{"formula": "zinc-blende InP", "sg": "F-43m", "case": "Mg on In's site next to P on In's site, charge 0, C1 symmetry", "xc": "HSE06 at r²SCAN's lattice", "remark": "further local modes may be missing", "⟨d(P–P)⟩ over 3 P neighbors of the defect P (64-site cell, single k-point) [angstrom]": 2.326, "Mg–P separation averaged over 3 neighbours of the defect's magnesium atom (64-site supercell, single-k-point sampling) [angstrom]": 2.526}